With WC, we obtain for ScAgCd2 (Fm-3m) a formation enthalpy of -0.25 eV atom⁻¹.
Calculations on CaLaAu2Pb2 (No. 164) with MACE-MPA-0 (machine-learned potential) yield a bulk modulus B0 of 51 GPa.